Computed values

Q: What does DFT-PBEsol give for Pt2CuLi [Fm-3m, #225] (same cell size and shape as Pt2CuZn)?
A: The electronic density of states near the Fermi level (within about 0.2 eV) is 0.798 states/eV per atom, the average Fermi velocity is 3.472 10⁵ m/s, the direction-averaged ωp is 5.630 eV and the direction-averaged ρλ is 8.561 10⁻¹⁶ Ω m².

Q: What does DFT (LDA) give for CoGa2S4 (cobalt thiogallate) [I-4, #82]?
A: The volume is 19.1 Å³/atom.

Task: estimate the DFT (LDA) result for Be2CdZn3Te6 [P3m1, #156] (shear strain of +4.5% between the [1-100] and [11-20] directions).
Answer: strain energy per atom 4.737 meV atom⁻¹ and τ 1.302 GPa

Q: What does DFT-r2SCAN give for Ba2CaSeO6 [Fm-3m, #225]?
A: The volume is 13.8 Å³/atom.

Q: What does DFT-PBEsol give for ZrAuZn2 [P4/mmm, #123]?
A: The volume is 16.9 Å³/atom.

Task: estimate the DFT-r2SCAN result for Ni2B (dinickel boride) [I4/mcm, #140] (uniaxially strained by -1.2% along [001]).
Answer: a-axis lattice constant 4.944 Å, lattice parameter c 4.163 Å, density 8.367 g/cm^3, average nearest-neighbour interatomic distance 2.103 Å, shortest Ni–X distance (X in the first shell) 2.114 Å and distance from nickel to the furthest atom in its first coordination sphere 2.663 Å
As measured, unstrained Ni2B (CuAl2 type, I4/mcm) has a = 4.993, c = 4.249 Å. As measured, unstrained Ni2B (I4/mcm) has a density of 7.9 g/cm³ (298 K).

Q: What does r2SCAN-L give for BaNi4O8 [R-3m, #166] (remark: doubtful: it includes the strain energy of another functional's geometry)?
A: The formation energy from the elements is -1.35 eV atom⁻¹.

Task: estimate the mBJ result for PbCd2S3 [Imm2, #44] (+4.5% [001] uniaxial strain, lateral dimensions fixed).
Answer: calculated lowest direct bandgap 2.949 eV